Computed values

When S on F's site in BaSr2F6 (space group I4/mmm) (site 4d at 0 0.5 0.25) is calculated with r²SCAN with HSE06 band edges (remark: further charges may be stable), the triple donor level (3+/2+) above E$_v$ is 2.07 eV, the triple donor level (3+/2+) below E$_c$ is 6.59 eV, the double donor level (2+/+) above E$_v$ is 2.37 eV, the double donor level (2+/+) below E$_c$ is 6.30 eV, the donor level (+/0) above E$_v$ is 3.59 eV and the donor level (+/0) below E$_c$ is 5.07 eV. We ran DFT-r2SCAN on a Mg vacancy defect in rocksalt magnesium monoxide and found that its double donor level (2+/+) above E$_v$ is -0.37 eV, its donor level (+/0) above E$_v$ is -0.09 eV, its acceptor level (0/-) above E$_v$ is 0.28 eV and its double acceptor level (-/2-) above E$_v$ is 0.66 eV.